Simulation summary

Compound & Space group & Method & Atomic volume [A^3/atom] \\
\hline
orthorhombic Al3Fe3Tc2 & Immm & DFT (r2SCAN) & 13 \\